Simulation summary

Calculations on the initial uptake of MoOF4 after the inhibitor acetylacetone (enol) (100 Pa; a full layer wherever it stays) on bare W(110) vs. amorphous Si3N4 (4.3 nm⁻² NH2, 4.3 nm⁻² NH) (precursor at 10 Pa) with transition-state theory on optB88-vdW//r²SCAN+rVV10 (no better than guessing on published processes) (remark: r2SCAN+rVV10 missed its lab check on sticking probabilities; first steps on ideal surfaces, not a film's selectivity; one patch of a glass that a learned potential made; the limits are for a further step that takes 1 s or no time; the slab has a lower form; this approach missed its lab check on selectivity; uptake on W(110) may be too high) yield a lower limit of log10 of the uptake rate on W(110) over that on Si3N4 (250 °C) of 8.0, a lower limit of log10 of the uptake rate on W(110) over that on Si3N4 (400 °C) of 2.9, a lower limit of log10 of the uptake rate on W(110) over that on Si3N4 (550 °C) of -0.4, a upper limit of log10 of the uptake rate on W(110) over that on Si3N4 (250 °C) of 9.4, a upper limit of log10 of the uptake rate on W(110) over that on Si3N4 (400 °C) of 7.5 and a upper limit of log10 of the uptake rate on W(110) over that on Si3N4 (550 °C) of 5.7.